## MoP (space group No. 187), Mn solute, rich limits set by the pure elements or spontaneous vacancies, ignoring other compounds
RPBE on r2SCAN geometries results
remark: the same calculation in r2SCAN missed its lab check; this route is in doubt
Q (V_P mechanism, equilibrium, Mo-rich, from the most stable site): 4.09 eV
equilibrium Ea for P-vacancy-assisted diffusion from the ground-state site, P-rich: 7.85 eV